| compound | system | theory | remark | result |
|---|---|---|---|---|
| hydroxylated α-cristobalite SiO₂(101) with 4.9 single silanols per nm² | reaction O-Ta(NMe2)4* + OH → O-Ta(NMe2)3(OH)* + NMe2 (ligand's substitution by a radical; following O-H* + Ta(NMe2)5 → O-Ta(NMe2)4* + HNMe2; the grafted Ta is bonded to one O of the surface), lateral cell area of 1.63 nm² | rev-vdW-DF2//r2SCAN+rVV10 | not checked against measurements; a lower path may exist; the saddle may be that of another motion | apparent barrier referenced to separated reactants -1.80 eV; reverse activation energy from an intermediate 0.35 eV |
| MoH2(EtCp)2 adsorbed on Mo(110) precovered with 9.1 CO per nm² | lateral cell area: 1.75 nm² | rev-vdW-DF2 | an adsorbate's ring lies on the surface, and has nearly left its metal; an adsorbed state may be short-lived | shortest bond between an Mo atom of the adsorbate and an Mo atom of the surface 2.73 angstrom; nearest surface Mo distance from adsorbate C 2.20 angstrom; nearest surface Mo distance from adsorbate H 1.93 angstrom; longest C-C bond length in the adsorbate 1.53 angstrom; length of the longest Mo-C bond within the adsorbed species 2.55 angstrom; length of the longest Mo-H bond within the adsorbed species 2.07 angstrom |
| pristine (100) face of TiN | ordered monolayer of the phosphonic acid C6H2F5O3P (R-PO(OH)2 → RPO3H* + ½ H2, R = pentafluorophenyl) | r2SCAN+rVV10 on rev-vdW-DF2 geometries | this kind of calculation missed its lab check | surface coverage that minimizes the energy per molecule (out of 2.8, 3.2 and 3.74) 3.74 molecules/nm² |
| bare (111)-oriented iridium surface | ordered monolayer of the phosphonic acid C6H7O3P (R-PO(OH)2 → RPO3H* + ½ H2, R = phenyl), 5.24 molecules/nm², 2 per cell | r2SCAN+rVV10 on rev-vdW-DF2 geometries | not checked against measurements | Φ_bare 5.63 eV |
| amorphous In-Zn-O with In:Zn = 2:1 | In atom (bonded to 6 O; to 5 O without the defect; 3.24 Å from the defect) at interstitial H (charge -1; as a hydroxyl; nearest metals Zn at 2.4 Å, In at 2.6 Å, In at 2.7 Å, Zn at 2.8 Å and In at 2.9 Å) | r2SCAN | not checked against measurements; a learned potential made the glass; it may ionize in a larger cell; metals trap two of the electrons, and in HSE06 such forms are almost never as stable as charge +1; includes a lasting rearrangement of the glass; without the cell's charged background, about 0.2 eV higher per unit of positive charge; with the core hole its sign may differ | initial-state ΔBE(In 1s) vs. the In mean in the defect-free film 0.18 eV; In 1s binding energy shift without final-state effects, relative to the same atom in the absence of the defect 0.21 eV |
| gaseous GeBr | name: bromogermylidyne radical | G0W0@ωB97X-D3(BJ)//ωB97X-D3(BJ) | not checked against measurements | binding energy of occupied level 1, counted from the highest, with levels of like energy grouped 7.4 eV; binding energy of occupied level 2, counted from the highest, with levels of like energy grouped 10.9 eV; binding energy of occupied level 3, counted from the highest, with levels of like energy grouped 11.2 eV; binding energy of occupied level 4, counted from the highest, with levels of like energy grouped 15.7 eV; binding energy of occupied level 5, counted from the highest, with levels of like energy grouped 16.5 eV; binding energy of occupied level 6, counted from the highest, with levels of like energy grouped 24.0 eV |
| amorphous In-Zn-O with In:Zn = 1:3 | O atom (neighbours Zn at 1.94 Å (which has 4 O), Zn at 2.00 Å (3 O), Zn at 2.00 Å (4 O), Zn at 2.13 Å (4 O); 2.59 Å from the defect) at an O vacancy (charge 0; the missing O was bonded to 4 Zn; nearest metals Zn at 1.6 Å, Zn at 1.8 Å, Zn at 1.9 Å, Zn at 2.1 Å and Zn at 3.5 Å) | r2SCAN | such values missed their lab check; a learned potential made the glass | ¹⁷O quadrupolar coupling constant C_Q -2.05 MHz; electric-field-gradient (EFG) asymmetry η 0.29 |
| exchange reaction MoH(O)₂Cl(g) + AlH₃(g) → MoH₂(O)₂(g) + AlH₂Cl(g) | - | CCSD(T)//ωB97X-D3(BJ) | not checked against measurements | enthalpy of reaction at 298 K -9.7 kJ mol⁻¹ |